Ba₃PdSn₂O₉ [P-3m1]
functional: r2SCAN with spin–orbit coupling
r2SCAN gap with the coupling: 0.63 eV